| formula | case | theory | ionization potential [eV] | lab value |
|---|---|---|---|---|
| B1 ClNa(110) slab | thickness t = 8.0 Å | PBE+D3 | 6.4 | ClNa (Fm-3m): ionisation energy = 9 eV |